Simulation summary

According to r2SCAN+U, BaCo2SbF8 (P-1, #2) has a NN Co–F separation of 2.00 Å, a NN Sb–F separation of 2.21 Å and a NN Ba–F separation of 2.57 Å.

At the r²SCAN level, SrNi2Zn (R3m) shows a magnitude of the Zn quadrupole coupling constant of 27.5 MHz and a highest Zn NQR frequency of 8.25 MHz.